Simulation summary

Calculations on gaseous Rh(acac)⁻ (doublet, anion of: (acetylacetonato)rhodium) with PBE0-D3(BJ)//ωB97X-D3(BJ) (remark: a ground state's spin is unsure) yield an electronic energy of the quartet relative to the doublet of 0.02 eV. With B2GP-PLYP-D3(BJ)//ωB97X-D3(BJ), we obtain for gaseous RuF3(OH)⁺ (doublet, cation of: trifluoro(hydroxo)ruthenium) an electronic energy of the quartet relative to the doublet of 0.33 eV. Calculations on gaseous TiCl(OEt)⁻ (doublet, anion of: chloro(ethoxo)titanium) with ωB97M-V//ωB97X-D3(BJ) yield an electronic energy of the quartet relative to the doublet of 0.47 eV. With r2SCAN-D4//ωB97X-D3(BJ), we obtain for gaseous MoCp2Cl2⁻ (doublet, in loosely held pieces, anion of: dichlorobis(cyclopentadienyl)molybdenum) an electronic energy of the quartet relative to the doublet of 0.14 eV. Calculations on gaseous RuOBr2⁺ (doublet, cation of: dibromooxoruthenium) with PBE0-D3(BJ)//ωB97X-D3(BJ) yield an electronic energy of the quartet relative to the doublet of 0.18 eV. With ωB97M-V//ωB97X-D3(BJ), we obtain for gaseous TaCl(NH2) (name: amidochlorotantalum) (remark: a ground state's spin is unsure; spin-contaminated) an electronic energy of the quartet relative to the doublet of 0.13 eV. With ωB97M-V//ωB97X-D3(BJ), we obtain for gaseous Ru(NMe2)2⁺ (doublet, cation of: bis(dimethylamido)ruthenium) an electronic energy of the quartet relative to the doublet of 0.24 eV. With r2SCAN-D4//ωB97X-D3(BJ), we obtain for gaseous TiCl(OMe)⁻ (doublet, anion of: chloro(methoxo)titanium) an electronic energy of the quartet relative to the doublet of 0.14 eV. With ωB97M-V//ωB97X-D3(BJ), we obtain for gaseous Zr(NEtMe) (name: (ethylmethylamido)zirconium) (remark: a ground state's spin is unsure) an electronic energy of the quartet relative to the doublet of 0.31 eV. With PBE0-D3(BJ)//ωB97X-D3(BJ), we obtain for gaseous IrF2(OH)⁻ (doublet, anion of: difluoro(hydroxo)iridium) an electronic energy of the quartet relative to the doublet of 0.10 eV. Calculations on gaseous TiF(NH2)⁻ (doublet, anion of: amidofluorotitanium) with PBE0-D3(BJ)//ωB97X-D3(BJ) yield an electronic energy of the quartet relative to the doublet of 0.20 eV. With ωB97M-V//ωB97X-D3(BJ), we obtain for gaseous Ru(O2CH)2⁻ (doublet, anion of: bis(formato)ruthenium) (remark: a ground state's spin is unsure) an electronic energy of the quartet relative to the doublet of 0.06 eV.